First-principles data

formula & space group & method & remark & result \\
\hline
K2Li2GeSe4 & Fddd & DFT-r2SCAN & without LO-TO splitting & ω$_{max}$(Γ) 404 cm^-1 \\
AlIn$_2$P$_3$ & I-4m2, No. 119 & PET-OMat-S (machine-learned potential) & without LO-TO splitting & ω$_{max}$(Γ) 399 cm^-1 \\
NbCrN$_2$ & Imma, No. 74 & PET-OMat-S (machine-learned potential) & - & cell volume per atom 10.0 Å3/atom \\
ordered Ba$_{0.5}$Ca$_{0.5}$TiO$_3$ & I-42m, No. 121 & DFT-PBEsol & - & cell volume per atom 11.9 Å3/atom \\